Simulation summary

Q: What does PET-OMat-S (machine-learned potential) give for cesium plutonium chloride (Cs2PuCl6) (P-3m1, #164) (ε_biax = +0.8% in the (11-20) plane)?
A: The strain energy is 0.228 meV per atom and the mean in-plane stress σ∥ (positive = tensile) is 0.128 GPa.

Task: estimate the GAM result for BiSb3S4Te2 (Cm, #8).
Answer: hole effective mass (harmonic mean over directions) 0.496 m0

Q: What does PBEsol give for the Zr-Zn-Cu compound ZrZnCu (P-6m2, #187) (remark: doubtful)?
A: The c-axis electron-phonon resistivity at room temperature is 20.42 μΩ·cm.

Task: estimate the HSE06 result for cubic Rb2SiF6.
Answer: calculated direct band gap 9.352 eV